Computed values

DD-RSH-CAM predicts that the Pb_Ga defect in GaSb has a closest lead–antimony distance, charge state +1 of 2.83 Å, an off-center displacement of Pb (charge state +1) of 0.12 Å, a closest lead–antimony distance, charge state 0 of 2.89 Å, an off-center displacement of Pb (charge state 0) of 0.49 Å, a closest lead–antimony distance, charge state -1 of 2.95 Å and an off-center displacement of Pb (charge state -1) of 0.86 Å.